{"compound": "C6 Co2 N1 P5 Sr6", "space_group": "Pm, monoclinic", "method": "DFT (LDA)", "remark": "doubtful: it includes the strain energy of another functional's geometry", "enthalpy of mixing ΔH_mix from the P63/m end members Sr3CoC3N3 and Sr3CoC3P3 [meV atom⁻¹]": 12.74}
{"compound": "Sr3CoC3PN2", "space_group": "Pm", "method": "r²SCAN+rVV10", "remark": "doubtful: the cell and its end members may not have kept one structure", "enthalpy of mixing ΔH_mix from the P63/m end members Sr3CoC3N3 and Sr3CoC3P3 [meV atom⁻¹]": 11.75}